Computed values

We ran SevenNet-l3i5 (machine-learned potential) on MoCoNiSi₆ (I4mm) and found that its shear modulus (Hill average) is 41.39 GPa, its Young's modulus (Hill average) is 114.9 GPa, its elastic constant C11 is 189.5 GPa, its elastic constant C12 is 152.2 GPa, its elastic constant C13 is 161.6 GPa and its elastic constant C33 is 226.9 GPa. We ran MACE-MPA-0 (machine-learned potential) on WMo3Ru4 (P-6m2) and found that its shear modulus (Hill average) is 84.06 GPa, its Young's modulus (Hill average) is 228.9 GPa, its elastic constant C11 is 379.7 GPa, its elastic constant C12 is 210.1 GPa, its elastic constant C13 is 211.3 GPa and its elastic constant C33 is 470.6 GPa.